r2SCAN+rVV10 predicts that MnTl$_2$Sb$_2$S$_6$ (#12) has a magnetic moment per atom of 0.29 μ_B/atom.
r2SCAN+rVV10 gives ZrPu$_3$Tl$_4$S$_8$ (#166) a magnetic moment per atom of 0.00 μ_B/atom.
r2SCAN predicts that AlCuCoHf (#216) has a magnetic moment per atom of 0.00 μ_B/atom.
r2SCAN gives In$_2$Ti$_2$Mg (#127) a magnetic moment per atom of 0.00 μ_B/atom.
r2SCAN predicts that IrCeGe$_3$ (#107) has a magnetic moment per atom of 0.00 μ_B/atom.
r2SCAN+U predicts that Np$_3$YK$_4$O$_{12}$ (#12) has a magnetic moment per atom of 0.10 μ_B/atom.
r2SCAN gives InIrFeTi (#216) a magnetic moment per atom of 0.00 μ_B/atom.
r2SCAN+U gives ZnTiMoP$_3$O$_{12}$ (#161) a magnetic moment per atom of 0.00 μ_B/atom.
r2SCAN predicts that Zn$_{11}$FeSc (#12) has a magnetic moment per atom of 0.00 μ_B/atom.
r2SCAN gives Fe$_4$CaSb$_{12}$ skutterudite a magnetic moment per atom of 0.00 μ_B/atom.
r2SCAN predicts that In$_2$YBa$_3$O$_6$ (#164) has a magnetic moment per atom of 0.00 μ_B/atom.
r2SCAN+U predicts that VHfF$_6$ (#12) has a magnetic moment per atom of 0.00 μ_B/atom.
r2SCAN predicts that Sn$_2$NiLa$_5$ (#55) has a magnetic moment per atom of 0.00 μ_B/atom.
r2SCAN gives Ag$_2$CoLa$_3$ (#65) a magnetic moment per atom of 0.00 μ_B/atom.
r2SCAN gives Co$_8$FeZr$_3$ (#160) a magnetic moment per atom of 1.06 μ_B/atom.
r2SCAN predicts that CrSc$_6$S$_8$ (#139) has a magnetic moment per atom of 0.26 μ_B/atom.
r2SCAN+rVV10 gives Hg$_2$NaF$_6$ (#12) a magnetic moment per atom of 0.00 μ_B/atom.
r2SCAN predicts that ZnNi$_2$ (#164) has a magnetic moment per atom of 0.05 μ_B/atom.
r2SCAN predicts that In$_2$La$_5$Sb (#140) has a magnetic moment per atom of 0.06 μ_B/atom.
r2SCAN predicts that Ga$_2$MgBa$_5$ (#140) has a magnetic moment per atom of 0.10 μ_B/atom.
r2SCAN+U predicts that CoZnAc$_2$O$_6$ (#225) has a magnetic moment per atom of 0.00 μ_B/atom.
r2SCAN+U predicts that PdCuBi$_2$O$_6$ (#14) has a magnetic moment per atom of 0.00 μ_B/atom.
r2SCAN predicts that RhSc$_2$Y (#62) has a magnetic moment per atom of 0.14 μ_B/atom.
r2SCAN predicts that Ir$_2$CoTe$_6$ (#12) has a magnetic moment per atom of 0.06 μ_B/atom.